Computed values

Q: What does r2SCAN+U give for Mn₂FeCr₃O₈ [R-3m, #166]?
A: The formation enthalpy is -2.21 eV atom⁻¹.

Task: estimate the r2SCAN result for Ruddlesden–Popper Sr₄Ti₃O₁₀.
Answer: calculated minimum direct band gap 2.61 eV

Task: estimate the r2SCAN result for the (010) surface plane of MgRhGe₂ [Cmcm, #63].
Answer: work function Φ 3.72 eV

Task: estimate the r2SCAN+U result for GaMoO₄ [I4₁md, #109].
Answer: magnetization M 0.00 μB per atom